Calculated properties

When a surface Co atom (bonded to H and 7 Si; 0.5 Å below the adsorbate-free surface's top heavy atom; one of 2 alike) beside reacted trisilylamine (split into H7NSi3 (on Co and Si), H (on Co) and H (on Co and Si)) on pristine CoSi2(111) terminated by a complete Si–Co–Si triple layer (adsorbed at a surface density of 0.91 × 10¹⁴ per cm²) is calculated with PBEsol ΔSCF on r2SCAN+rVV10 geometries (remark: its lab check passed, but had no case like this; its calibration, in a metal, may not carry over; other products may be lower), the core-level Co 2p3/2 binding energy (from the Fermi level, calibrated to one measured line) is 778.58 eV.
We ran PBEsol ΔSCF on r2SCAN+rVV10 geometries on a surface Co atom (bonded to 9 Co, and to O and Mo of the adsorbate; 0.1 Å below the adsorbate-free surface's top heavy atom) beside the adsorbed product of the step MoO2Cl* → MoO2* + Cl* (earlier: MoO2Cl2 dissociates at its bond to Cl) on clean Co(0001) surface (adsorbed at a surface density of 1.19 × 10¹⁴ per cm²) (remark: its lab check passed, but had no case like this; its calibration, in a metal, may not carry over; the product may have lower forms; about the mean of a spin-split line) and found that its core-level Co 2p3/2 binding energy (from the Fermi level, calibrated to one measured line) is 778.26 eV.